Computed values

Compound	Symmetry	Functional	Longest distance from Ca to its first shell of neighbours [Å]
CaMgO2	Pmmn	r2SCAN	2.393